Crystal & Symmetry & System & Functional & Remark & Result \\
\hline
Mo & Im$\bar{3}$m & ε$_{biax}$ = -0.8% in the (110) plane & HSE & - & density of states within about 0.2 eV of the Fermi energy 0.444 states/eV per atom; ⟨v$_{F}$⟩ 9.726 10⁵ m/s \\
Mg$_{5}$Ag & R32 & cell parameters taken from Mg$_{5}$In & r²SCAN & - & density of states within about 0.2 eV of the Fermi energy 0.299 states/eV per atom; unscreened plasma energy averaged over polarisation directions 6.473 eV; ω$_{p}$ (basal plane) 6.271 eV; ω$_{p}$ ∥ c 6.859 eV; mean ρ$_{0}$ × λ over crystal directions 13.41 10⁻¹⁶ Ω m²; in-plane ρ$_{0}$ × λ (⊥ c) 14.16 10⁻¹⁶ Ω m² \\
CaScCu$_{2}$Pb$_{2}$ & P$\bar{3}$m1 & - & HSE & - & density of states within about 0.2 eV of the Fermi energy 0.353 states/eV per atom; Voigt–Reuss–Hill shear modulus 32.86 GPa; E$_{Hill}$ 82.41 GPa; C11 133.4 GPa; C12 38.85 GPa; C13 31.31 GPa \\
PbGe$_{3}$Si$_{6}$ & Imm2 & - & LDA & - & density of states within about 0.2 eV of the Fermi energy 0.098 states/eV per atom \\
Ba2IrO4 & I4/mmm & +1% biaxial strain in the (110) plane, other dimensions held & SG4 & - & density of states within about 0.2 eV of the Fermi energy 0.539 states/eV per atom; energy difference ΔE with respect to the unstrained lattice 2.247 meV per atom; direction-averaged in-plane stress σ$_{ip}$ (positive for tension) 2.613 GPa \\
CdAu$_{2}$Sn & Pm & cell parameters taken from MgAu$_{2}$Sn & optB86b-vdW & - & density of states within about 0.2 eV of the Fermi energy 0.315 states/eV per atom; ⟨v$_{F}$⟩ 9.311 10⁵ m/s \\
SnCSi & Imm2 & +2.4% biaxial strain in the (001) plane & TM & - & density of states within about 0.2 eV of the Fermi energy 0.174 states/eV per atom \\
W$_{2}$AlC & P6$_{3}$/mmc & cell parameters taken from Ti$_{2}$AlC & GGA-PBEsol & - & density of states within about 0.2 eV of the Fermi energy 0.625 states/eV per atom \\
Zr$_{5}$CN$_{4}$ & P$\bar{6}$m2 & - & LDA & - & density of states within about 0.2 eV of the Fermi energy 0.647 states/eV per atom \\
TiCr$_{2}$SiC$_{4}$ & P3m1 & - & LDA & - & density of states within about 0.2 eV of the Fermi energy 0.382 states/eV per atom \\
FeCo$_{4}$Mn & P6/mmm & -2.4% axial strain in the [0001] direction & LDA & - & density of states within about 0.2 eV of the Fermi energy 1.805 states/eV per atom; spin polarization near the Fermi level 11.02 %; largest single-site spin moment (m$_{max}$) 1.616 μ_B \\
ScSbTe & P4/nmm & cell parameters taken from ScSbSe & WC & - & density of states within about 0.2 eV of the Fermi energy 0.388 states/eV per atom \\
fcc Cu & - & -1% axial strain in the [110] direction & MS-PBEl & - & density of states within about 0.2 eV of the Fermi energy 0.295 states/eV per atom; ⟨v$_{F}$⟩ 10.99 10⁵ m/s; energy difference ΔE with respect to the unstrained lattice 1.194 meV per atom; uniaxial stress (+ tensile, − compressive) -2.005 GPa \\
AgSn2 & Fm-3m & +0.8% biaxial strain in the (111) plane & HSEsol & doubtful & density of states within about 0.2 eV of the Fermi energy 0.470 states/eV per atom; ⟨v$_{F}$⟩ 11.36 10⁵ m/s \\
CuIn$_{2}$ & P4/mmm & - & GGA-PBEsol & - & density of states within about 0.2 eV of the Fermi energy 0.346 states/eV per atom; ⟨v$_{F}$⟩ 11.52 10⁵ m/s; unscreened plasma energy averaged over polarisation directions 8.344 eV; ω$_{p}$ (basal plane) 8.023 eV; ω$_{p}$ ∥ c 8.952 eV; mean ρ$_{0}$ × λ over crystal directions 9.072 10⁻¹⁶ Ω m² \\
AgCu$_{3}$Ga$_{2}$ & P3m1 & - & LDA & - & density of states within about 0.2 eV of the Fermi energy 0.296 states/eV per atom \\
Sc$_{3}$S$_{2}$ & R$\bar{3}$m & - & GGA-PBEsol & - & density of states within about 0.2 eV of the Fermi energy 0.951 states/eV per atom; Voigt–Reuss–Hill shear modulus 47.99 GPa; E$_{Hill}$ 122.1 GPa; C11 160.5 GPa; C12 35.22 GPa; C13 64.39 GPa \\
CuZn$_{2}$Ga & P6$_{3}$/mmc & - & HSE & - & density of states within about 0.2 eV of the Fermi energy 0.256 states/eV per atom \\
BaSrCu$_{2}$ & P4/mmm & cell parameters taken from BaSrZn$_{2}$ & HSE & - & density of states within about 0.2 eV of the Fermi energy 0.669 states/eV per atom; ⟨v$_{F}$⟩ 4.681 10⁵ m/s \\
Sn$_{5}$Ge$_{3}$ & P1 & - & MS-PBEl & - & density of states within about 0.2 eV of the Fermi energy 0.272 states/eV per atom \\
CaCo$_{2}$Si$_{2}$ & I4/mmm & - & WC & - & density of states within about 0.2 eV of the Fermi energy 0.430 states/eV per atom \\
Cu2PbSe2Te & Imm2 & - & GGA-PBEsol & - & density of states within about 0.2 eV of the Fermi energy 0.620 states/eV per atom; Voigt–Reuss–Hill shear modulus 13.65 GPa; E$_{Hill}$ 37.92 GPa; VRH Poisson's ratio 0.389; polycrystalline longitudinal elastic wave velocity v$_{l}$ 3.329 km/s; isotropic aggregate V$_{S}$ 1.417 km/s \\
Nb6W & C2/m & - & r2SCAN+rVV10 & - & density of states within about 0.2 eV of the Fermi energy 1.186 states/eV per atom \\
Mg$_{2}$PdAg & P4/mmm & - & OFR2 & doubtful & density of states within about 0.2 eV of the Fermi energy 0.339 states/eV per atom; ⟨v$_{F}$⟩ 8.874 10⁵ m/s \\